Simulation summary

Q: What does r2SCAN meta-GGA give for La6In5Ga in Cmmm?
A: The volume per atom is 30 A^3/atom.